First-principles data

When Cl diffusion along the coincidence interface of Ir(111) with bcc Ta(110) (commensurate 6:5 supercell, rotated 19.5°, with Ta strained 0.8%/-1.3%) is calculated with DFT-PBEsol (remark: the same calculation in r2SCAN missed its lab check; an idealized interface; metastable, as the host can rebuild around the defect), the Cl_Ir–V_Ir pair migration barrier along [-101] is 2.84 eV and the Cl_Ir–V_Ir pair migration barrier along [1-21] is 3.17 eV.